First-principles data

Within DFT (r2SCAN), V_O–H complex near the a-Al2O3/a-In3GaZn2O8 interface (5.2 Å deep in a-Al2O3, measured from interface 1) (remark: one site in one model; the defect moves or rebonds away from this site; a lower state of another sort isn't counted; a lower structure may be missing; the passivant doesn't stay bonded at the defect; includes a wider rearrangement of the stack; not checked against measurements) is found to have an E_b (positive if bound) vs. interstitial H 5.8 Å into amorphous Al2O3, E_F at the valence band maximum of amorphous In3GaZn2O8 of 0.56 eV and an E_b(H) referenced to H interstitial 5.8 Å inside a-Al2O3, bound > 0, E_F = E_C of a-In3GaZn2O8 of 0.56 eV.